Calculated properties

HSE12 gives a (100) film of ScPd5Ag2 (about 8 Å thick ({110} on the underlying tetragonal axes)) a calculated band gap of 0.00 eV.